First-principles data

| Compound | Case | Functional | Remark | Result |
|---|---|---|---|---|
| V_O + 2 F near the a-Al2O3/a-SiO2 interface | 0.6 Å into the amorphous Al2O3 from interface 1 | HSE06 hybrid DFT | one site in one model; a lower structure may be missing; not checked against measurements | binding energy (positive if bound) relative to 2 free F atoms (Fermi level at the VBM of amorphous Al2O3) 5.00 eV |
| V_O + 2 F near the a-HfO2/a-InGaZn4O7 interface | 0.6 Å into the amorphous InGaZn4O7 from interface 1 | r2SCAN meta-GGA | one site in one model; a nearby site is lower; a lower state of another sort isn't counted; includes a wider rearrangement of the stack; a lower structure may be missing; not checked against measurements | binding energy (positive if bound) relative to 2 free F atoms (Fermi level at the VBM of amorphous InGaZn4O7) 6.67 eV; binding energy (positive if bound) relative to 2 free F atoms (Fermi level at mid-gap of amorphous InGaZn4O7) 7.99 eV; binding energy (positive if bound) relative to 2 free F atoms (Fermi level at the CBM of amorphous InGaZn4O7) 9.31 eV |
| O vacancy with added 2 F near the interface of SiO2 on Si(001) (model 2) | 0.2 Å into the amorphous SiO2 from interface 1 | r2SCAN meta-GGA | one site in one model; not checked against measurements | binding energy (positive if bound) relative to 2 free F atoms (charge 0 before and after) 10.62 eV; binding energy (positive if bound) relative to 2 free F atoms (Fermi level at the VBM of Si) 10.62 eV; binding energy (positive if bound) relative to 2 free F atoms (Fermi level at mid-gap of Si) 10.62 eV; binding energy (positive if bound) relative to 2 free F atoms (Fermi level at the CBM of Si) 10.62 eV |
| S vacancy with added 2 F near the interface of amorphous SiO2 on monolayer MoS2 | 1.5 Å into the monolayer MoS2 from interface 1 | r2SCAN+rVV10 | one site in one model; the defect moves or rebonds away from this site; includes a wider rearrangement of the stack; not checked against measurements | binding energy (positive if bound) relative to 2 free F atoms (Fermi level at mid-gap of monolayer MoS2) 7.63 eV |
| V_O + 2 F near the a-HfO2/a-InGa3Zn2O8 interface | 6.3 Å into the amorphous InGa3Zn2O8 from interface 1 | HISS | one site in one model; a nearby site is lower; a lower state of another sort isn't counted; a lower structure may be missing; not checked against measurements | binding energy (positive if bound) relative to 2 free F atoms (Fermi level at the VBM of amorphous InGa3Zn2O8) 3.89 eV; binding energy (positive if bound) relative to 2 free F atoms (Fermi level at mid-gap of amorphous InGa3Zn2O8) 7.71 eV |
| missing O atom with 2 F atoms added, near the boundary of monoclinic HfO2(001) on amorphous SiO2 | 0.2 Å into the monoclinic HfO2 from interface 1 | HISS | one site in one model; includes a wider rearrangement of the stack; not checked against measurements | binding energy (positive if bound) relative to 2 free F atoms (charge 0 before and after) 11.29 eV; binding energy (positive if bound) relative to 2 free F atoms (charge -1 before and after) 11.19 eV; binding energy (positive if bound) relative to 2 free F atoms (charge -2 before and after) 11.54 eV; binding energy (positive if bound) relative to 2 free F atoms (Fermi level at the CBM of monoclinic HfO2) 11.54 eV |
| O vacancy with added 2 F near the interface of amorphous Al2O3 on β-Ga2O3(-201) | 1.1 Å into the amorphous Al2O3 from interface 1 | HSE06 hybrid DFT | one site in one model; a lower structure may be missing; not checked against measurements | binding energy (positive if bound) relative to 2 free F atoms (Fermi level at the VBM of β-Ga2O3) 3.96 eV; binding energy (positive if bound) relative to 2 free F atoms (Fermi level at mid-gap of β-Ga2O3) 8.16 eV |
| V_O + 2 F near the a-Al2O3/a-InGaZnO4 interface | 5.1 Å into the amorphous Al2O3 from interface 1 | r2SCAN meta-GGA | one site in one model; not checked against measurements | binding energy (positive if bound) relative to 2 free F atoms (charge 0 before and after) 12.50 eV |
| vacant O site with 2 additional F near the a-SiO2/a-InGaZnO4 interface (model #2) | 3.2 Å into the amorphous InGaZnO4 from interface 1 | r2SCAN meta-GGA | one site in one model; a nearby site is lower; a lower state of another sort isn't counted; a lower structure may be missing; includes a wider rearrangement of the stack; not checked against measurements | binding energy (positive if bound) relative to 2 free F atoms (Fermi level at the VBM of amorphous InGaZnO4) 7.40 eV; binding energy (positive if bound) relative to 2 free F atoms (Fermi level at mid-gap of amorphous InGaZnO4) 8.91 eV |
| an O vacancy with added 2 F near the interface of amorphous Al2O3 on amorphous In3GaZn2O8 | 0.4 Å into the amorphous Al2O3 from interface 2 | r2SCAN meta-GGA | one site in one model; includes a wider rearrangement of the stack; not checked against measurements | binding energy (positive if bound) relative to 2 free F atoms (charge 0 before and after) 11.02 eV |
| regular C-C bond with added 2 F near the interface of SiO2 on the polar faces of 4H-SiC (model 4) | 1.1 Å into the 4H-SiC from interface 1, the Si face, (0001), of 4H-SiC against SiO2 | r2SCAN meta-GGA | one site in one model; the defect moves or rebonds away from this site; the passivant doesn't stay bonded at the defect; not checked against measurements | binding energy (positive if bound) relative to 2 free F atoms (charge +1 before and after) 6.41 eV |
| V_O + 2 F near the a-HfO2/a-InGaZnO4 interface | 0.0 Å into the amorphous HfO2 from interface 1 | HISS | one site in one model; includes a wider rearrangement of the stack; not checked against measurements | binding energy (positive if bound) relative to 2 free F atoms (charge +1 before and after) 8.16 eV; binding energy (positive if bound) relative to 2 free F atoms (charge 0 before and after) 9.72 eV |
| V_O + 2 F near the a-Al2O3/a-InGaZn4O7 interface | 1.0 Å into the amorphous InGaZn4O7 from interface 1 | HSE06 hybrid DFT | one site in one model; not checked against measurements | binding energy (positive if bound) relative to 2 free F atoms (charge 0 before and after) 9.23 eV |
| O vacancy with added 2 F near the interface of orthorhombic Hf0.5Zr0.5O2(100) on amorphous SiO2 | 0.7 Å into the orthorhombic Hf0.5Zr0.5O2 from interface 1 | r2SCAN meta-GGA | one site in one model; not checked against measurements | binding energy (positive if bound) relative to 2 free F atoms (charge 0 before and after) 12.02 eV; binding energy (positive if bound) relative to 2 free F atoms (Fermi level at the VBM of orthorhombic Hf0.5Zr0.5O2) 4.33 eV; binding energy (positive if bound) relative to 2 free F atoms (Fermi level at mid-gap of orthorhombic Hf0.5Zr0.5O2) 8.78 eV; binding energy (positive if bound) relative to 2 free F atoms (Fermi level at the CBM of orthorhombic Hf0.5Zr0.5O2) 12.02 eV |
| O vacancy with 2 added F atoms near the amorphous Al2O3/bixbyite In2O3(001) interface | 2.4 Å into the bixbyite In2O3 from interface 1 | r2SCAN meta-GGA | one site in one model; not checked against measurements | binding energy (positive if bound) relative to 2 free F atoms (charge 0 before and after) 9.78 eV; binding energy (positive if bound) relative to 2 free F atoms (Fermi level at the VBM of bixbyite In2O3) 5.85 eV; binding energy (positive if bound) relative to 2 free F atoms (Fermi level at mid-gap of bixbyite In2O3) 7.51 eV; binding energy (positive if bound) relative to 2 free F atoms (Fermi level at the CBM of bixbyite In2O3) 9.18 eV |
| O vacancy with added 2 F near the interface of Al2O3 on Al0.25Ga0.75N(0001) | 1.1 Å into the amorphous Al2O3 from interface 2, the N face, (000-1), of Al0.25Ga0.75N against Al2O3 | HSE06 hybrid DFT | one site in one model; the defect moves or rebonds away from this site; not checked against measurements | binding energy (positive if bound) relative to 2 free F atoms (charge 0 before and after) 10.32 eV; binding energy (positive if bound) relative to 2 free F atoms (Fermi level at mid-gap of Al0.25Ga0.75N) 10.32 eV; binding energy (positive if bound) relative to 2 free F atoms (Fermi level at the CBM of Al0.25Ga0.75N) 10.32 eV |
| V_O + 2 F near the a-HfO2/a-In3GaZn2O8 interface | 6.4 Å into the amorphous In3GaZn2O8 from interface 1 | HSE06 hybrid DFT | one site in one model; not checked against measurements | binding energy (positive if bound) relative to 2 free F atoms (charge 0 before and after) 8.37 eV |
| V_O + 2 F near the a-HfO2/a-In2O3 interface | 0.6 Å into the amorphous In2O3 from interface 1 | r2SCAN meta-GGA | one site in one model; a lower structure may be missing; not checked against measurements | binding energy (positive if bound) relative to 2 free F atoms (Fermi level at the VBM of amorphous In2O3) 6.75 eV; binding energy (positive if bound) relative to 2 free F atoms (Fermi level at mid-gap of amorphous In2O3) 7.77 eV; binding energy (positive if bound) relative to 2 free F atoms (Fermi level at the CBM of amorphous In2O3) 8.89 eV |
| O vacancy with added 2 F near the interface of Al2O3 on GaN(0001) | 0.8 Å into the amorphous Al2O3 from interface 1, the Ga face, (0001), of GaN against Al2O3 | HSE06 hybrid DFT | one site in one model; a lower structure may be missing; not checked against measurements | binding energy (positive if bound) relative to 2 free F atoms (Fermi level at the VBM of GaN) 6.24 eV; binding energy (positive if bound) relative to 2 free F atoms (Fermi level at mid-gap of GaN) 9.45 eV |